First-principles data

orthorhombic AlAuZr (No. 62) / DFT (r2SCAN) / DOS at EF: 0.44 per eV per atom
orthorhombic AlAu2Sr2 (No. 43) / DFT (r2SCAN) / imaginary part of the dielectric constant due to interband transitions at 0.5 eV: 69 / imaginary part of the dielectric constant due to interband transitions at 0.75 eV: 39 / imaginary part of the dielectric constant due to interband transitions at 1 eV: 37 / imaginary part of the dielectric constant due to interband transitions at 1.25 eV: 28 / imaginary part of the dielectric constant due to interband transitions at 1.5 eV: 21 / imaginary part of the dielectric constant due to interband transitions at 2 eV: 13
V3W(PO4)6 (P1) / r2SCAN+U shifted to the HSE06 gap / n (λ = 589 nm, E at 36° to c): 1.96 / n (λ = 589 nm, E at 50° to a): 1.99 / refractive index for 589 nm light polarised at an angle of 37° to the b-axis: 2.01
triclinic CoNa3O3 (No. 2) / r2SCAN+U / mean Co spin moment together with the spin it induces in its surroundings: 4 μ_B